DFT results

We ran r2SCAN on Sc3NiRh2Sn3 [P-62m] and found that its unscreened plasma energy of free electrons is 3.18 eV, its least unscreened plasma energy over polarisations is 2.11 eV, its lowest plasmon is 15.25 eV, its sunlight absorbed by an opaque piece is 47 %, its daylight through a 10 nm film is 23 % and its width of hyperbolic range is 0.39 eV.
When YPt2In2 [P-3m1] is calculated with r2SCAN, the unscreened plasma energy of free electrons is 4.89 eV, the least unscreened plasma energy over polarisations is 4.30 eV, the lowest plasmon is 11.45 eV, the plasmonic quality −ε1/ε2 at 633 nm is 0.03, the sunlight absorbed by an opaque piece is 45 % and the daylight through a 10 nm film is 22 %.